Calculations on silicon at the aluminum position (SiAl) (site 2 of 3) in Ga$_5$Al$_3$AsSb$_7$ (space group Pmm2) (sublattice concentration 1/6) with r2SCAN yield a lattice parameter a of 4.329 Å, a b of 8.743 Å, a c of 11.98 Å, a ⟨d⟩ from the doped site to its 4 NNs of 2.625 Å and a change in average atomic volume of 0.302 %. Calculations on the lithium tantalum niobium oxide Li$_2$TaNbO$_6$ (space group R3) with PBEsol yield a lattice parameter a of 5.136 Å and a c of 13.79 Å. Calculations on cadmium at the indium position (CdIn) in Mg-La-Ag-In compound MgLaAgIn (space group F-43m) (sublattice concentration 1/8) with r2SCAN yield a lattice parameter a of 7.361 Å, a ⟨d⟩ from the doped site to its 8 NNs of 3.183 Å and a change in average atomic volume of -0.225 %. Calculations on tantalum at the scandium position (TaSc) (next to 3 C) in Sc$_8$C$_3$O (space group R-3m) (sublattice concentration 1/16) with r2SCAN yield a lattice parameter a of 6.553 Å, a c of 16.11 Å, a ⟨d⟩ from the doped site to its 3 NNs of 2.117 Å and a change in average atomic volume of -1.986 %. Calculations on silver at the copper position (AgCu) (site 3 of 3) in Cu$_2$C$_3$S$_3$ (space group P-1) (sublattice concentration 1/8) with r2SCAN yield a lattice parameter a of 3.979 Å, a b of 8.192 Å, a c of 8.410 Å, a ⟨d⟩ from the doped site to its 3 NNs of 2.520 Å and a change in average atomic volume of 2.675 %. With r2SCAN, we obtain for iridium at the rhodium position (IrRh) in Rh-Al compound RhAl$_3$ (space group P4$_2$/mnm) (sublattice concentration 1/8) a lattice parameter a of 6.523 Å, a c of 6.364 Å, a ⟨d⟩ from the doped site to its 9 NNs of 2.537 Å and a change in average atomic volume of 0.223 %. With r2SCAN, we obtain for silver at the gold position (AgAu) in Nb-Au compound Nb$_3$Au (space group P4/mmm) (sublattice concentration 1/8) a lattice parameter a of 3.379 Å, a c of 6.245 Å, a ⟨d⟩ from the doped site to its 14 NNs of 3.058 Å and a change in average atomic volume of 0.053 %. With r2SCAN, we obtain for the lanthanum yttrium selenide La$_6$YSe$_8$ (space group I4/mmm) a lattice parameter a of 8.580 Å and a c of 12.13 Å. With r2SCAN, we obtain for the protactinium phosphide PaP$_2$ (space group P4/nmm) a lattice parameter a of 3.862 Å and a c of 7.869 Å. With r2SCAN, we obtain for silicon at the arsenic position (SiAs) (site 1 of 3) in Ga$_5$PAs$_3$Sb (space group R3m) (sublattice concentration 1/12) a lattice parameter a of 4.026 Å, a c of 49.80 Å, a ⟨d⟩ from the doped site to its 4 NNs of 2.375 Å and a change in average atomic volume of -0.500 %. Calculations on a zinc-on-mercury substitution in stannite Cu2HgSnTe4 (1 out of 4) with r2SCAN yield a lattice parameter a of 6.229 Å, a c of 12.33 Å, a ⟨d⟩ from the doped site to its 4 NNs of 2.691 Å and a change in average atomic volume of -1.302 %. Calculations on nitrogen at the oxygen position (NO) (site 8 of 9) in lanthanum yttrium oxide La$_4$Y$_2$O$_9$ (space group P1) (sublattice concentration 1/18) with HSE06 yield a lattice parameter a of 3.877 Å, a b of 6.038 Å, a c of 10.11 Å, a ⟨d⟩ from the doped site to its 4 NNs of 2.418 Å and a change in average atomic volume of 0.491 %. Calculations on zirconium at the gold position (ZrAu) in auricupride (AuCu$_3$) (sublattice concentration 1/8) with r2SCAN yield a lattice parameter a of 3.749 Å, a ⟨d⟩ from the doped site to its 12 NNs of 2.677 Å and a change in average atomic volume of 1.027 %. Calculations on the rubidium lithium chromium bromide Rb$_2$LiCrBr$_6$ (space group P-3m1) with r2SCAN yield a lattice parameter a of 7.400 Å and a c of 6.402 Å. With PBEsol, we obtain for a (100) film of LaZnGa3 (about 9 Å thick) a lattice parameter a of 4.300 Å, a b of 10.51 Å, a mean nearest-neighbour (NN) spacing of 2.688 Å and a vertical height h between the lowest and highest atoms of 7.009 Å. With r2SCAN, we obtain for magnesium at the silicon position (MgSi) in B27 TiSi (doped with 25% magnesium) a lattice parameter a of 6.721 Å, a b of 3.687 Å, a c of 5.110 Å, a ⟨d⟩ from the doped site to its 9 NNs of 2.710 Å and a change in average atomic volume of 7.381 %. With r2SCAN, we obtain for carbon at the antimony position (CSb) in indium antimonide InSb (space group P3m1) (sublattice concentration 1/18) a lattice parameter a of 4.556 Å, a c of 7.506 Å, a ⟨d⟩ from the doped site to its 4 NNs of 2.253 Å and a change in average atomic volume of -4.181 %. With r2SCAN, we obtain for the barium copper oxide BaCuO$_2$ (space group P4/mmm) a lattice parameter a of 3.966 Å, a c of 3.831 Å, a ρ of 6.416 g/cm3, a mean nearest-neighbour (NN) spacing of 2.177 Å and an average distance from O to its 2 nearest neighbors of 1.983 Å. When BaCuO2 (infinite-layer, P4/mmm) is measured, c = 4.08 Å (film, epitaxial on SrTiO3). With r2SCAN, we obtain for InSn (space group I41/amd) a lattice parameter a of 5.032 Å, a c of 8.459 Å, a ρ of 7.244 g/cm3, a mean nearest-neighbour (NN) spacing of 3.286 Å and a smallest interatomic separation of 3.286 Å. With r2SCAN, we obtain for AgZnAsO$_4$ (space group I-4) a lattice parameter a of 5.048 Å, a c of 8.003 Å, a ρ of 5.085 g/cm3, a mean nearest-neighbour (NN) spacing of 1.829 Å and a smallest interatomic separation of 1.693 Å. With r2SCAN, we obtain for the Rh-Cu compound Rh$_4$Cu$_5$ (space group I4/mmm) a lattice parameter a of 7.861 Å and a c of 3.677 Å. Calculations on Sn$_5$Ge$_6$Si$_5$ (space group P3m1) with r2SCAN yield a lattice parameter a of 4.138 Å and a c of 27.47 Å. Calculations on a thin film exposing the (311) face of nickel silicide NiSi$_2$ (approximately 15 Å thick) with PBEsol yield a lattice parameter a of 3.810 Å, a b of 12.64 Å, a mean nearest-neighbour (NN) spacing of 2.292 Å and a vertical height h between the lowest and highest atoms of 13.61 Å. Calculations on Ga substituting for Au in Ba3Au2In7 (space group R-3m) (25% Ga) with r2SCAN yield a lattice parameter a of 6.395 Å, a c of 28.94 Å, a ⟨d⟩ from the doped site to its 6 NNs of 2.889 Å and a change in average atomic volume of 0.453 %. Calculations on O substituting for N (next to 3 In and 1 Sc) in Sc2In3AlN6 (space group P31m) (5.56% O) with r2SCAN yield a lattice parameter a of 6.024 Å, a c of 5.484 Å, a ⟨d⟩ from the doped site to its 4 NNs of 2.179 Å and a change in average atomic volume of 0.697 %. Calculations on Zn substituting for Pd in RhPd2Cu9 (space group P4/mmm) (1 in 8) with r2SCAN yield a lattice parameter a of 3.651 Å, a c of 11.04 Å, a ⟨d⟩ from the doped site to its 12 NNs of 2.569 Å and a change in average atomic volume of -0.346 %. Calculations on lead at the indium position (PbIn) in InPO$_4$ (space group I4$_1$/amd) (sublattice concentration 1/8) with r2SCAN yield a lattice parameter a of 6.748 Å, a c of 5.927 Å, a ⟨d⟩ from the doped site to its 8 NNs of 2.363 Å and a change in average atomic volume of 2.181 %. Calculations on the Ru-Co-Al compound RuCoAl$_2$ (space group P4/mmm) with r2SCAN yield a lattice parameter a of 4.095 Å, a c of 2.949 Å, a ρ of 7.185 g/cm3, a mean nearest-neighbour (NN) spacing of 2.523 Å and an average distance from Co to its 8 nearest neighbors of 2.523 Å. Calculations on Co substituting for Rh in TiRh2Al8 (space group Immm) (1 in 6) with r2SCAN yield a lattice parameter a of 3.914 Å, a b of 7.441 Å, a c of 11.44 Å, a ⟨d⟩ from the doped site to its 10 NNs of 2.575 Å and a change in average atomic volume of -0.939 %. Calculations on Br substituting for Te in Y2TeSe (space group P4mm) (1 in 8) with r2SCAN yield a lattice parameter a of 4.116 Å, a c of 6.278 Å, a ⟨d⟩ from the doped site to its 6 NNs of 3.030 Å and a change in average atomic volume of -0.971 %. With r2SCAN, we obtain for Hf3Zr2C3N2 (space group Cm) a lattice parameter a of 5.659 Å, a b of 3.269 Å and a c of 13.50 Å. Calculations on the titanium platinum phosphide TiPt$_5$P (space group P4/mmm) with r2SCAN yield a lattice parameter a of 3.931 Å and a c of 6.884 Å.